First-principles data

We ran r²SCAN+rVV10 on AgAlTe<sub>2</sub> (110) (I-42d)/GaSb (110) (F-43m) (remark: not checked against measurements) and found that its valence band offset of the film with respect to the substrate is -0.71 eV and its conduction band offset of the film with respect to the substrate is 0.57 eV.
When PrScO<sub>3</sub> (101) (Pnma)/PbTiO<sub>3</sub> (100) (P4mm) is calculated with r²SCAN+rVV10 with HSE06 band edges (remark: 4f levels left out), the valence band offset of the film with respect to the substrate is -0.66 eV and the conduction band offset of the film with respect to the substrate is 2.55 eV.
When SrN<sub>2</sub>O<sub>6</sub> (111) (Pa-3)/InSe (0001) (R3m) is calculated with r²SCAN+rVV10 with HSE06 band edges, the valence band offset of the film with respect to the substrate is -4.22 eV and the conduction band offset of the film with respect to the substrate is 0.44 eV.
When InGaO<sub>3</sub> (11-20) (P6<sub>3</sub>/mmc)/GaAs (110) (F-43m) is calculated with r²SCAN+rVV10 with HSE06 band edges, the valence band offset of the film with respect to the substrate is -2.95 eV and the conduction band offset of the film with respect to the substrate is -0.96 eV.
When InAs (100) (F-43m)/InGaAs<sub>2</sub> (001) (P-4m2) [zincblende (100)], lattice match 4 is calculated with r²SCAN+rVV10 with HSE06 band edges (remark: not checked against measurements), the valence band offset of the film with respect to the substrate is -0.08 eV and the conduction band offset of the film with respect to the substrate is -0.35 eV.
When Ge<sub>2</sub>Sb<sub>2</sub>Te<sub>5</sub> (0001) (P-3m1)/ZrS<sub>3</sub> (001) (P2<sub>1</sub>/m) is calculated with r²SCAN+rVV10 with HSE06 band edges, the valence band offset of the film with respect to the substrate is 1.74 eV and the conduction band offset of the film with respect to the substrate is 0.11 eV.
When R-3c IrF3(10-14) on P3121 Te(10-10) is calculated with r²SCAN+rVV10 with HSE06 band edges, the valence band offset of the film with respect to the substrate is -0.84 eV and the conduction band offset of the film with respect to the substrate is 1.98 eV.
We ran r²SCAN+rVV10 with HSE06 band edges on CuAlO<sub>2</sub> (01-12) (R-3m)/InGaP<sub>2</sub> (100) (P-4m2) [zincblende (110)] and found that its valence band offset of the film with respect to the substrate is -0.66 eV and its conduction band offset of the film with respect to the substrate is 1.06 eV.
We ran r²SCAN+rVV10 with HSE06 band edges on NaTmS<sub>2</sub> (10-14) (R-3m)/AgLaOS (001) (P4/nmm) (remark: 4f levels left out) and found that its valence band offset of the film with respect to the substrate is -0.26 eV and its conduction band offset of the film with respect to the substrate is 0.51 eV.
We ran HSE06 on AgInTe<sub>2</sub> (110) (I-42d)/CdZnTe<sub>2</sub> (100) (P-4m2) [zincblende (110)] (remark: not checked against measurements) and found that its valence band offset of the film with respect to the substrate is 0.20 eV and its conduction band offset of the film with respect to the substrate is -0.53 eV.
When R32 Ga7Te10(01-12) on P63mc CdBr2(0001) [4H polytype] is calculated with r²SCAN+rVV10 with HSE06 band edges, the valence band offset of the film with respect to the substrate is 2.84 eV and the conduction band offset of the film with respect to the substrate is 0.44 eV.
We ran r²SCAN+rVV10 with HSE06 band edges on SnO (001) (P4/nmm)/Ag<sub>2</sub>BaS<sub>2</sub> (0001) (P-3m1) and found that its valence band offset of the film with respect to the substrate is 0.41 eV and its conduction band offset of the film with respect to the substrate is -1.33 eV.